According to r2SCAN molecular dynamics, the recoil ejection of Cl from the surface of initially clean Ru(0001) surface with Cl at a coverage of 5.3 × 10¹⁴ cm⁻² (Cl recoil perpendicular to and away from the surface, outermost site, 3 Cl–Ru surface bonds, cell area 0.76 nm², 0 K) (remark: this method missed its lab check on differences between elements' cohesive energies) has a recoil energy threshold of 3.96 eV and a minimum recoil energy for ejection over the removal energy at frozen geometry of 1.01.
According to HSE06 on r2SCAN geometries, an O atom (bonded to 1 In, 1 Ga and 2 Zn at 1.97 to 2.19 Å) in amorphous In-Ga-Zn oxide (In:Ga:Zn = 2:1:2) (defect-free, quenched sample 3) (remark: such values missed their lab check; a learned potential made the glass) has a nuclear quadrupole coupling constant C_Q of ¹⁷O of 3.71 MHz.
At the scalar-relativistic r2SCAN level, an isolated pair of neutral Cr and Au atoms (lowest electronic state found, the interaction energy over the bare nuclei's repulsion) (remark: not checked against measurements) shows a φ(r = 0.7 Å) of 0.0189, a φ(r = 0.8 Å) of 0.0125, a φ(r = 0.9 Å) of 0.00840, a φ(r = 1 Å) of 0.00576, a φ(r = 1.1 Å) of 0.00398 and a φ(r = 1.2 Å) of 0.00278.
According to HSE06 ΔSCF on r2SCAN+rVV10 geometries, a C atom (in C2H6HfO2; bonded to 3 H and O; 3.2 Å above the adsorbate-free surface's top heavy atom) of the adsorbed product of the step O-H* + O-Hf(OMe)3* → (O)2Hf(OMe)2* + MeOH (earlier: Hf(OMe)4 monomer binds at O-H and loses OMe as MeOH) on OH-terminated amorphous SiO2 (4.1 OH nm⁻²) (coverage 0.69 × 10¹⁴ cm⁻²) (remark: its lab check passed, but had no case like this; one small patch, and a learned potential made the glass; the surface is metastable, as it has a lower form; the product may have lower forms) has a C 1s BE (vs. E_vac of the adsorbate-free surface, one-point calibration to experiment) of 292.36 eV.
According to CCSD(T)//ωB97X-D3(BJ), gaseous NbH5 (name: niobium pentahydride) (remark: not checked against measurements) has an ionisation energy (vertical) of 11.13 eV, an IE_ad (rearranged cation structure) of 7.83 eV, an EA (vertical) of 1.44 eV, an EA_ad of 1.72 eV and a vertical detachment energy of the anion of 1.86 eV.
According to optB86b-vdW, a vdW heterobilayer (top layer PtSe2, bottom layer SnS2, 0° twist, AbC BcA stacking) (stacking written from the bottom layer up, anion sites capitalized, lattice mismatch fully accommodated by strain) (remark: not checked against measurements; sensitive to the choice of valence shells) has a stacking energy relative to AbC AbC of 0.75 meV per unit cell and a d_int (distance between the layers' facing atomic planes) of 2.923 angstrom.
At the RPBE on rescaled r2SCAN geometries level, a freestanding NW (wire axis ∥ [111], D = 0.75 nm) of elemental tantalum in Im-3m (temperature 300 K, axial current flow, 7 atoms in the 1D unit cell) (remark: not checked against measurements; functionals differ widely on its moments) shows a ballistic conductance Gb with EF shifted by -0.2 eV of 4.12 G₀, a ballistic conductance Gb with EF shifted by -0.1 eV of 6.34 G₀, a ballistic conductance Gb with EF shifted by +0.1 eV of 9.01 G₀ and a ballistic conductance Gb with EF shifted by +0.2 eV of 10.9 G₀.
According to B2GP-PLYP-D3(BJ)//ωB97X-D3(BJ), e + SiH3OO → SiH3 + O2+ + 2e (dissociative ionization, gas phase) (parent molecule: silylperoxyl radical) (remark: not checked against measurements) has a thermodynamic threshold energy at 0 K of 14.16 eV.
According to rev-vdW-DF2, CH2CCH2* → CH2C* + CH2* on Cu(111) has a breaking C–C bond length in the transition state of 2.27 angstrom, a magnitude of the imaginary vibrational wavenumber at the saddle point, slab kept rigid of 173 cm⁻¹, a Bader charge on the adsorbate in the transition state (net) of -0.76 e and a zero-point energy correction to the forward activation energy of -0.10 eV.
According to DD-RSH-CAM, interstitial Si in wurtzite GaN in P63mc (remark: a lower state may be missing; this method missed its lab check) has a (+4/+2) defect level above the top of the valence band of 2.06 eV, a (+4/+2) defect level below the bottom of the conduction band of 1.57 eV, a (+2/0) defect level above the top of the valence band of 3.33 eV and a (+2/0) defect level below the bottom of the conduction band of 0.30 eV.
At the r2SCAN meta-GGA level, an O atom (bonded to 1 In and 3 Zn; 2.66 Å from the defect) at an O vacancy holding two H (charge +2; as one H on metal and a hydroxyl; the missing O was bonded to 1 Ga and 3 Zn; nearest metals Zn at 1.8 Å, Zn at 1.9 Å, Zn at 2.7 Å, Ga at 3.1 Å and In at 3.4 Å) in amorphous form of InGaZnO4 (remark: not checked against measurements; a learned potential made the glass; without the cell's charged background, about 0.2 eV higher per unit of positive charge; with the core hole its sign may differ) shows an initial-state chemical shift of the O 1s binding energy from its mean in the defect-free film of 0.43 eV and an O 1s BE shift (initial state only, same atom, defective minus pristine) of 0.35 eV.
According to r2SCAN+rVV10, Au_ads on the S surface of free-standing monolayer 2H-WSSe (Janus) (remark: such values missed their lab check) has a (+1/0) defect level above the top of the valence band of 0.39 eV, a (+1/0) defect level below the bottom of the conduction band of 1.46 eV, a vacuum-referenced (+1/0) charge transition level of -5.28 eV, a (0/−1) defect level above the top of the valence band of 1.90 eV, a (0/−1) defect level below the bottom of the conduction band of -0.05 eV and a vacuum-referenced (0/-1) charge transition level of -3.76 eV.